Q: What does r2SCAN+rVV10 give for a single Hf adatom on monolayer WSe2 (remark: the adatom is metastable, as it's lower once it enters or rearranges the surface)?
A: The shortest distance to an Se atom at the most stable adsorption site is 2.67 Å, the adatom height at the lowest-energy site, relative to the outermost atom of the clean surface is 1.87 Å, the Bader charge at the preferred adsorption site is 0.78 e and the magnitude of the Hirshfeld atomic spin population N↑ − N↓ of the adatom at the minimum-energy site is 1.03 μ_B.